First-principles data

Formula	Symmetry	System	Functional	Remark	Result	measured
rhombohedral CaBaSe2	R-3m	-	PBEsol	-	volume 30.0 Å3/atom	-
tetragonal Cs3RbS2	P-4m2	-	LDA	-	average electron effective mass 0.33 m_e	-
orthorhombic Ta3Mo5	Cmmm	-	r2SCAN	-	electron-phonon resistivity at 300 K 4.6 μΩ·cm	-
1T-tin disulfide	-	-3% uniaxial strain along [1-100], other dimensions held	r2SCAN+D3(BJ)	-	computed direct gap Eg,dir 2.251 eV	unstrained SnS2 (CdI2 type (C6), P-3m1): smallest direct gap 2.88 eV (direct transition, optical absorption)
cubic niobium monoxide	Pm-3m	+3% biaxial strain in the (110) plane, other dimensions held	SevenNet-0 (machine-learned potential)	-	energy relative to the unstrained structure 34.48 meV per atom; ⟨σ∥⟩ (tension positive) 13.50 GPa	-
Sr2AgAu4Sb3	P-4m2	-	PET-MAD-S 1.6 (machine-learned potential)	-	volume 24.8 Å3/atom	-
trigonal CsK2ScP2O8	P-3m1	+1.2% uniaxial strain along [11-20]	PBEsol	-	energy relative to the unstrained structure 0.836 meV per atom; uniaxial stress (+ tensile, − compressive) 1.535 GPa	-
tetragonal Ca2TaO4	I4/mmm	at 2 GPa	r2SCAN+rVV10	-	computed band-gap energy 0.00 eV	-
tetragonal Au2AgZn	P4/mmm	-	PET-OMat-S (machine-learned potential)	without LO-TO splitting	highest Γ-point phonon frequency 160 cm⁻¹	-
tetragonal CuMg2GaS4	I-4	-	HISS	-	computed band-gap energy 3.65 eV	-
Ga5Al2SbAs6	R3m	+1% uniaxial strain along [11-20]	MACE-MPA-0 (machine-learned potential)	without LO-TO splitting	highest Γ-point phonon frequency 331 cm⁻¹	-
orthorhombic SnCdSeTe	Pmn21	-	rVV10	without LO-TO splitting	highest Γ-point phonon frequency 117 cm⁻¹	-